compound  symmetry  system  theory  remark  result
tetragonal SrTiO3  I4/mcm  Mn on Ti's site, charge 0, spin 3/2, about C1 symmetry, nucleus: O with 1 Mn at 1.86 Å, 1 Ti at 2.07 Å and 4 Sr at 2.68 to 2.76 Å, 1.86 Å from the atom with the most spin, mean of 2 alike  r²SCAN on HSE06 geometries  some of the distortion may be the host's own; its structure isn't quite that of the measured centre  ¹⁷O NQCC -4.86 MHz; atomic spin population (Voronoi partitioning) 0.049 electrons
adsorbed TiF₄ on the silicon-terminated (111) surface of C54-phase TiSi₂ already bearing 5.9 iodine adatoms per square nanometer  -  surface cell area 1.36 nm²  rev-vdW-DF2  the layer has a lower arrangement that the search missed  q_Bader(ads) -0.06 e; ΔΦ_ads 0.06 eV; harmonic ν_max of the adsorbate 767 cm⁻¹
TaF₅* + Si* → TaF₄* + SiF* on Si-terminated TaSi₂(101̄2) with a Si precoverage of 11.8 per nm²  -  surface cell area 1.53 nm²  harmonic transition-state theory on r²SCAN+rVV10//rev-vdW-DF2  the same calculation in rev-vdW-DF2 missed its lab check on clean surfaces' barriers; the surface itself rearranges; the barrier may be too low, as DFT didn't follow the whole path; DFT didn't follow the whole path; may be too fast, as any rise to the separated fragments isn't counted  log10 of the forward reaction rate per site in s⁻¹ at unit coverages and 200 °C 1.9; log10 of the forward reaction rate per site in s⁻¹ at unit coverages and 300 °C 3.7; log10 of the forward reaction rate per site in s⁻¹ at unit coverages and 400 °C 5.0
reaction Co(CH3N(CH2)CH2CH2N(CH3)CH3)* → Co* + CH3N(CH2)CH2CH2N(CH3)CH3* on Al/Co-terminated CoAl(110) precovered with 4.4 AlCl per nm²  -  surface cell area 0.91 nm²  harmonic transition-state theory on RPBE//rev-vdW-DF2  a lower path may have been missed; DFT didn't follow the whole path  log10(k1/s⁻¹), forward step, T = 200 °C -1.4; log10(k1/s⁻¹), forward step, T = 300 °C 1.1; log10(k1/s⁻¹), forward step, T = 400 °C 2.8; log10(k_rev/s⁻¹) at 300 °C, per site at unit coverages 0.2